DFT results

amorphous oxide of In and Zn in the atomic ratio 1:1, O atom (bonded to 2 In and 2 Zn; 3.76 Å from the defect) at an O vacancy (charge +2; the missing O was bonded to 1 In and 2 Zn; nearest metals Zn at 2.0 Å, Zn at 2.1 Å, In at 2.2 Å, Zn at 3.4 Å and Zn at 3.6 Å)
functional: r2SCAN meta-GGA
remark: such values missed their lab check; a learned potential made the glass
C_Q(¹⁷O): 2.39 MHz
quadrupole asymmetry parameter η: 0.84

amorphous indium gallium zinc oxide with an atomic ratio of In:Ga:Zn = 2:3:1, O atom (neighbours Ga at 1.86 Å (which has 4 O), Ga at 1.90 Å (4 O), Ga at 2.09 Å (5 O)), quenched, defect-free, sample ID 7, 1 eV broadening applied, energy calibrant: measured ZnO peak
functional: LAK with a full core hole on r²SCAN geometries
remark: such values missed their lab check; a learned potential made the glass
oxygen K-edge photoabsorption onset (defined by σ reaching 0.25 Mb): 532.77 eV
O K-edge absorption centroid position in the 528–548 eV window: 538.36 eV
photon energy of the 1st of 3 absorption maxima at the oxygen K edge: 534.8 eV
energy position of oxygen K-edge XANES peak 2 of 3: 537.4 eV
O K-edge XANES peak position (peak 3 of 3): 541.4 eV

acetone adsorbed on Si(111), with one H on each top Si atom, adsorbed as the whole molecule, 0.87 per square nanometre
functional: r²SCAN+rVV10
remark: at best metastable, as a reacted form is lower in r2SCAN+rVV10
shortest non-bonded adsorbate O to surface H distance: 2.69 Å

sinoite (disilicon dinitride oxide), B atom occupying a Si lattice site neighboring an Al atom occupying a Si lattice site (BSi–AlSi), charge +1, spin 3/2, about C1 symmetry, nucleus: O with 2 Si at 1.60 to 1.64 Å, 4.62 Å from the atom with the most spin
functional: r²SCAN on HSE06 geometries
eQV_zz/h at the ¹⁷O nucleus: -4.68 MHz
atomic spin population (Voronoi partitioning): 0.032 electrons